Calculated properties

Q: What does HSEsol+SOC give for orthorhombic Ta6AgPd3 (Amm2) (constrained to the Ta6AgAu3 lattice)?
A: The computed electronic band gap is 0.0 eV.

Task: estimate the CAM-B3LYP result for trigonal Rb2HfCl6 (P-3m1).
Answer: computed electronic band gap 8.5 eV

Task: estimate the evGW@r2SCAN result for orthorhombic MgHg2Se3 (Cmc21).
Answer: computed electronic band gap 1.1 eV

Task: estimate the HISS result for tetragonal CaCoSn (P4/nmm).
Answer: computed electronic band gap 0.0 eV

Q: What does MVS give for trigonal Ti3S2Se4 (P3m1)?
A: The computed electronic band gap is 0.0 eV.

Q: What does DD-RSH-CAM give for wolframite InNbO4 (under an applied pressure of 4 GPa)?
A: The computed electronic band gap is 6.1 eV.

Q: What does HISS give for trigonal Au2CrO2 (P-3m1) (+1% biaxial strain in (0001), no Poisson relaxation)?
A: The computed electronic band gap is 0.0 eV.

Q: What does PBE0 give for rhombohedral Pb5S4Te (R-3m) (-1% biaxial strain parallel to (11-20))?
A: The computed electronic band gap is 1.4 eV.

Q: What does r2SCAN meta-GGA give for rhombohedral KRhSe2 (R3m)?
A: The computed electronic band gap is 1.0 eV.

Task: estimate the HSE06 hybrid DFT result for rhombohedral Li2B (R-3m).
Answer: computed electronic band gap 0.0 eV

Q: What does SOGGA give for Ti5S4 (I4/m)?
A: The computed electronic band gap is 0.0 eV.

Task: estimate the HSE06 hybrid DFT result for SnSi5N8 (Pm).
Answer: computed electronic band gap 4.6 eV